Within optB88-vdW//rev-vdW-DF2, the step in which adsorbed CH3NC(CH2)NCH2 and adsorbed O react to give adsorbed CH3NC(CH2)NCH and adsorbed OH on Ru(10-11) (remark: not checked against measurements) is found to have a reaction energy with each species adsorbed separately of 0.37 eV.

Sb on Al's site in α-Al2O3 (R-3c) was studied in r²SCAN with HSE06 band edges, where its zero-phonon transition energy for hole capture by the q = 0 defect equals 4.18 eV, its reorganization energy for hole capture by the q = 0 defect equals 1.33 eV, its mean phonon energy ħω for hole capture at q = 0 equals 76 meV, its lower limit on the Huang–Rhys factor for hole capture by a center of charge 0 equals 17.4, its classical activation energy for non-radiative capture of a hole by the defect with charge 0 equals 1.52 eV and its photoluminescence linewidth at 300 K for recombination of a valence-band hole with the defect in charge state 0 equals 0.79 eV.

Within optB88-vdW//rev-vdW-DF2, *Mo(NH3)Cl3 → *MoCl3 + *NH3 on β-Mo2N(001) (Mo/N-terminated) (remark: the same calculation in rev-vdW-DF2 missed its lab check; the barrier may be far too high, as the path may not begin at the reactant's lowest pose) is found to have an activation energy from the adsorbed reactant of 0.83 eV.

Within rev-vdW-DF2//r²SCAN+rVV10, the etch step H(g) → H (on its neighbour Si), with the surface's Si-Si parted (the first reaction of H• near the Si-Si dimer bond of (*O)(*Si)(*SiH)SiH; O inserted in one of its back bonds) on Si(100)-(2×1), with one H on each dimer atom (1.18 nm² cell) (remark: not checked against measurements) is found to have an energy of reaction, separated reactants to product of -1.06 eV.

the reaction iPr-dad* → CH3CH(CH3)NCHCNCH(CH3)CH3* + H* on Co/Si-terminated CoSi(100) (iPr-dad: 1,4-diisopropyl-1,4-diazabutadiene) was studied in optB88-vdW//rev-vdW-DF2 (remark: not checked against measurements), where its reaction energy with each species adsorbed separately equals -0.20 eV.

thermal ALD of IrAl on Al/Ir-terminated IrAl(110) from IrCp(CO)2, then AlCl3, then H2 (doses: 10 Pa for 2 s then 100 Pa for 10 s then 100 Pa for 10 s, with 5 s purges) was studied in a mean-field microkinetic model on rev-vdW-DF2 (worse than guessing on published processes) (remark: this model missed its lab check; the model has no sink for the precursor's carbon, so any that stays limits growth; no growth of IrAl, with solid Al2O3 favoured; that may be false, as this functional puts deposition too far uphill; not yet steady), where its net growth per cycle (GPC) of Al at 100 °C equals -0.011 atoms/nm² and its net growth per cycle (GPC) of Ir at 100 °C equals 0.061 atoms/nm².

wurtzite-structure Al0.67Sc0.33N with 2.08% of its cation sites occupied by Gd (fully relaxed, single Al31Sc16GdN48 SQS, single domain) was studied in r²SCAN+rVV10 (remark: not checked against measurements), where its C11 equals 304 GPa, its C12 equals 149 GPa, its C13 equals 134 GPa, its C33 equals 205 GPa and its C44 equals 101 GPa.

Within HSE06 hybrid DFT, nitrogen on oxygen's site with extra fluorine near the interface of amorphous SiO2 on amorphous InGaZnO4, model 2 (z = 6.4 Å into amorphous InGaZnO4, with z = 0 at interface 1) (remark: one site in one model) is found to have a spin-only total magnetic moment of the supercell, charge state +2 of 0.00 Bohr magnetons.

The band of the bend of CH bonded to three C (mixed with the umbrella of CH3 bonded to Si; 7 modes per cell) at the reacting site after the step C-H* + SiMe3(NMe2) → C-SiMe3* + HNMe2 on hydrogen-terminated diamond (111) surface with one H on each surface C (supercell cross-section 0.9 nm²) was studied in r²SCAN+rVV10 (remark: the product may have lower forms), where its contribution of the assigned motion to the band equals 71 %.

N occupying a single Si vacancy 1.4 Å below the MnP-type RhSi(011) surface with Si termination (b < a < c setting, N relaxes off-site) was studied in rev-vdW-DF2, where its height of N relative to the top atomic plane of the clean surface equals -0.15 Å, its off-center displacement of N equals 1.30 Å, its N–Si nearest-neighbour distance equals 1.77 Å, its N–Rh nearest-neighbour distance equals 1.98 Å, its Bader charge on N equals -1.28 e and its largest shift in a host atom's position equals 0.82 Å.

NH2 adsorbed on Si-terminated PtSi(011) (axes b < a < c) was studied in r²SCAN+rVV10//rev-vdW-DF2 (remark: the same calculation in rev-vdW-DF2 missed its lab check), where its formation energy relative to NH3(g) and H2(g) equals -1.35 eV.

Within r²SCAN+rVV10//rev-vdW-DF2, the reaction H2* → 2 H* on Si-terminated C54-TiSi2(111) (remark: not checked against measurements) is found to have a reaction energy with each species adsorbed separately of -0.58 eV.

Within detailed balance with unit sticking on optB88-vdW//rev-vdW-DF2, atomic F adsorbed on Si-terminated hexagonal MoSi2(10-11) (remark: the same calculation in rev-vdW-DF2 missed its lab check on binding energies) is found to have a log10 of the thermal desorption rate constant k_des in s⁻¹ at 200 °C of -39.3, a log10 of the thermal desorption rate constant k_des in s⁻¹ at 300 °C of -29.9 and a log10 of the thermal desorption rate constant k_des in s⁻¹ at 400 °C of -23.3.

Within ωB97M-V//ωB97X-D3(BJ), the electron-induced heterolytic dissociation ZrF4(CO) → ZrF4⁻ + CO⁺ in the gas phase (remark: not checked against measurements) is found to have a thermodynamic threshold energy at 0 K of 13.93 eV.

C on O's site next to a vacancy of O in monoclinic HfO2 (P21/c) (charge -2, on the O site with 4 Hf at 2.14 to 2.25 Å, atom: O with 3 Hf at 1.99 to 2.16 Å, 2.6 Å from the defect) was studied in HSE06 ΔSCF on r²SCAN geometries (remark: such values missed their lab check), where its O 1s binding energy shift with respect to the corresponding site in the pristine bulk equals -0.84 eV and its O 1s core-level shift with respect to the site-averaged pristine bulk value equals -1.10 eV.

Within HSE06 hybrid DFT, oxygen vacancy near the interface of silicon (001) with HfSiO4 (interface 2 (bottom Si(001) face against a-HfSiO4), d = 5.7 Å into the HfSiO4, site bonded to 2 Si atoms) (remark: one site in one model) is found to have a spin-only total magnetic moment of the supercell, charge state 0 of 0.00 Bohr magnetons and a d_min(Si–Si) across the vacancy, q = 0 of 2.39 Å.

gaseous Ga(allyl)Me (name: (allyl)(methyl)gallium) was studied in ωB97M-V without VV10//ωB97X-D3(BJ), where its electric dipole moment equals 0.69 D.

The (N(C)–F(C)) defect complex in 4H-carborundum (P63mc) (4H polytype, charge -1, spin 1/2, on the hexagonal site of C and the quasi-cubic site of C, about C1 symmetry, nucleus: Si with 3 C at 1.89 to 1.94 Å, 2.97 Å from the atom with the most spin) was studied in PBEsol on HSE06 geometries (remark: the isotropic part lacks core polarization), where its ²⁹Si isotropic hyperfine coupling constant equals -240 MHz and its anisotropic ²⁹Si hyperfine constant b (A∥ = a + 2b) equals -15.8 MHz.

the gas-phase dissociation Hf(iPr)(OMe)3 → Hf(iPr)(OMe)2 + OCH3 was studied in PBE0-D3(BJ)//ωB97X-D3(BJ) (remark: not checked against measurements), where its dissociation energy at 0 K equals 5.18 eV.

the reaction Ir(cyclo[C(CHCH3)CHCHCHCH])(cod)* → Ir(cod)* + cyclo[C(CHCH3)CHCHCHCH]* on Ir(211) (cod: 1,5-cyclooctadiene) was studied in optB88-vdW//rev-vdW-DF2 (remark: the same calculation in rev-vdW-DF2 missed its lab check; the barrier may be far too high, as the path may not begin at the reactant's lowest pose), where its activation energy from the adsorbed reactant equals 0.70 eV.

δ-Ni5Ga3 ((111)-oriented top face, current lying in the (111) plane and normal to [1-10], single-crystalline, specularity p = 0, a axis shorter than b) was studied in r²SCAN + a Boltzmann size-effect model (remark: not checked against measurements; its bulk resistivity comes from a calculation that missed its lab check), where its 295 K resistivity of a 5 nm-thick film equals 27.0 μΩ-cm, its 295 K resistivity of a 10 nm-thick film equals 20.5 μΩ-cm and its 295 K resistivity of a 20 nm-thick film equals 16.9 μΩ-cm.

Within LC-ωPBE-D3(BJ)/SMD//B3LYP-D4, the aqueous cleavage of the P-O bond of [PH(O)(OH)-OPH(O)2]⁻ by water (direct pathway with no adduct intermediate, in pure water, 3 extra water molecules treated explicitly) (remark: this method missed its lab check) is found to have a ΔG‡(25 °C, largest rise from reactants or any earlier minimum) of 101.2 kJ/mol and a log10 of the pseudo-first-order Eyring rate constant per bond in s⁻¹ at 25 °C in pure water of -4.9.

Within RPBE//rev-vdW-DF2, the reaction MoO2Br2(g) + 3 HCOOH(g) → Mo(s) + 3 CO2(g) + 2 HBr(g) + 2 H2O(g) (remark: this method missed its lab check, putting depositions too far uphill) is found to have a reaction energy from total electronic energies of 0.53 eV, a thermodynamic driving force as ΔG of reaction at 200 °C, each gas at 1 bar of -1.43 eV, a thermodynamic driving force as ΔG of reaction at 300 °C, each gas at 1 bar of -1.79 eV and a thermodynamic driving force as ΔG of reaction at 400 °C, each gas at 1 bar of -2.15 eV.

Within PBE0-D3(BJ)//ωB97X-D3(BJ), the gas-phase dissociative ionization e⁻ + Pt(MeCp)Me3 → Pt(MeCp)Me2⁺ + CH3 + 2 e⁻ (remark: not checked against measurements) is found to have a thermodynamic threshold energy at 0 K of 8.81 eV.

gaseous MoO(OEt)⁻ (triplet, anion of: ethoxooxomolybdenum) was studied in r²SCAN-D4//ωB97X-D3(BJ) (remark: the singlet is spin-contaminated, so the true gap is probably about twice this), where its ΔE_elec(singlet − triplet) equals 0.12 eV.

The reaction [C6H5N]H* + Hf(NMe2)4 → [C6H5N]Hf(NMe2)3* + HNMe2 (Hf(NMe2)4 = tetrakis(dimethylamido)hafnium) at a full inhibitor layer of aniline (bound by aniline + OH* → C6H6N* + H2O; 2.7 per nm²), less one molecule per cell, on a-TiO2 (4.1 OH/nm²) (simulation cell cross-section 1.46 nm²) was studied in rev-vdW-DF2//r²SCAN+rVV10 (remark: not checked against measurements; one patch of a glass that a learned potential made), where its ΔETS (vs. separated reactants) equals -0.41 eV, its transition-state energy relative to the adsorbed state equals 1.52 eV, its energy change of reaction from isolated reactants to adsorbed products equals -1.13 eV and its ΔE_rxn (separated reactants → separated products) equals -0.65 eV.

a free-standing (100)-cut membrane of rutile-structured SnO2 (P42/mnm) comprising 8 cationic layers (uncovered surfaces) was studied in r²SCAN+rVV10 (remark: not checked against measurements), where its average Bader charge on the cations of cation plane 1, counting inwards from the surface (mean of the two sides) equals 2.45 e, its average Bader charge on the cations of cation plane 2, counting inwards from the surface (mean of the two sides) equals 2.59 e, its average Bader charge on the cations of cation plane 3, counting inwards from the surface (mean of the two sides) equals 2.60 e and its average Bader charge on the cations of cation plane 4, counting inwards from the surface (mean of the two sides) equals 2.60 e.

The reaction Si-C + HF → Si-F + H-C of one molecule with one Si-C bond in a-SiCN:H with 39 at.% H (modeled as Si36N22C28H54) (for the bond that gave the lowest TS in the search) was studied in r²SCAN+rVV10 (remark: barely checked against measurements; the glass is a bond-switching model; probably about 0.2 eV too low, to judge by coupled cluster on molecules), where its activation barrier ΔE‡ referenced to the molecule's most stable precursor state at the bond equals 0.56 eV.

Within ωB97M-V/SMD//B3LYP-D4 with no outer waters, [Zr(NH2O)(OH)(H2O)5]2+ in water (distorted dodecahedral, singlet, ligand bound by 1 O on N and 1 amine N; ligand, in any protonation state: hydroxylamine) is found to have a Zr IAO atomic charge of 1.71 e, a net charge on the NH2O ligand from IAO population analysis of -0.25 e, an IAO group charge averaged over the water ligands of 0.20 e, a hydroxo ligand charge q(OH) from IAO population analysis of -0.44 e and an intrinsic atomic orbital (IAO) charge of the most positive hydrogen of 0.446 e.

the aqueous cleavage of the W-O bond of WO2(OH)-OWO2OH (a cluster model of WO3) by HF2⁻ (3 further explicit waters, etchant at 1 mol/L, a path on which the metal first binds the new group) was studied in r²SCAN-D4/SMD//B3LYP-D4 (remark: this method missed its lab check; includes the metal's uptake of water; the metal may hold too few waters; forms with a further bridge, which can be much lower, were left out), where its free energy of the pre-reaction complex with respect to the isolated reactants at 25 °C equals -54.3 kJ/mol, its Gibbs energy change at 25 °C from the separated reactants to the first intermediate (bond uncleaved, metal bearing a new group other than water) equals -59.5 kJ/mol, its Gibbs energy change from the separated reactants to transition state 2 (formation of the W–F bond accompanied by hydrogen transfer) at 25 °C equals -47.0 kJ/mol, its free energy of intermediate 2, with the bond unbroken and a new non-aqua ligand on the metal centre, relative to the isolated reactants at 25 °C equals -92.7 kJ/mol and its ΔG of the product complex vs. separated reactants (25 °C) equals -59.3 kJ/mol.

Within HSE06 on r²SCAN+rVV10 geometries, non-polar orthorhombic (Pbcn) HfO2 with Ga on 12.5% of the cation sites and Nb on 12.5% of the cation sites (stress-free, one quasi-random Hf24Ga4Nb4O64 cell) (remark: not checked against measurements) is found to have a highest occupied state relative to that of the ferroelectric Pca2_1 phase (anion alignment) of -0.30 eV and a CBO with respect to the polar Pca21 phase, aligned at the anions of -0.01 eV.

The (N(i)–S(N)) defect complex in wurtzite gallium mononitride (P63mc) (charge 0, atom: Ga with 3 N at 1.91 to 1.92 Å and 1 S at 2.16 Å, 2.2 Å from the defect) was studied in r²SCAN ΔSCF (remark: such values missed their lab check, which had only other elements), where its Ga 2p BE shift vs. pristine crystal equals 0.15 eV, its initial-state term of ΔEB(Ga 2p) (defective minus perfect crystal) equals 0.37 eV and its final-state contribution to the Ga 2p core-level shift relative to the perfect crystal equals -0.22 eV.